HSE06 ΔSCF on r²SCAN+rVV10 geometries predicts that a C atom (in CHNiO2; bonded to H, 2 O and Ni) of the adsorbed product of the step O-Ni(C5H5)* + HCOOH → O-Ni(O2CH)* + CpH (earlier: NiCp2 binds at O-H and loses Cp as CpH) on α-cristobalite SiO2(101) with 4.9 single silanols per nm² (coverage 0.61 per nm²) (remark: its lab check passed, but had no case like this; the product may have lower forms; less sure, as electrons probably drifted into a level that the hole pulls down) has a core-level C 1s binding energy (from the vacuum level of the adsorbate-free surface, calibrated to one measured line) of 294.84 eV.
PBEsol ΔSCF on r²SCAN+rVV10 geometries gives a C atom (in C3H7O; bonded to H, O and 2 C) of reacted acetone (turned into C3H7O (with H from the slab, on Si)) on Si(111) slab with every first-layer Si singly terminated by H (coverage 0.87 per nm²) (remark: other products may be lower) a core-level C 1s binding energy (from the vacuum level of the adsorbate-free surface, calibrated to one measured line) of 290.97 eV.